Simulation summary

formula, system, method, remark, mean energy of the lowest Zr d level in the conduction band above the valence band edge [eV], onset of the lowest Zr d-derived states in the conduction band above the valence band maximum [eV], top of the lowest Zr d level in the conduction band above the valence band edge [eV], occupation of the lowest Zr d level in the conduction band [%], localisation on the Zr atom of the lowest Zr d band in the conduction band [%]
GaN (space group P63mc) doped with 1.2×10²¹ cm⁻³ Zr (2.78% of the Ga sublattice), "non-SOC calculation, ordered array of neutral impurities, host at its undoped r2SCAN lattice constants", TASK on r2SCAN geometries, not checked against measurements, 4.62, 4.51, 4.72, 0.0, 70
MgZnO2 (Pmc21) with Zr on 6.25% of the Mg sites (1.3×10²¹ cm⁻³), "ordered alloy, periodic array of neutral dopants, at the undoped r2SCAN lattice, no spin-orbit coupling", TASK on r2SCAN geometries, not checked against measurements, 5.47, 5.39, 5.64, 0.0, 73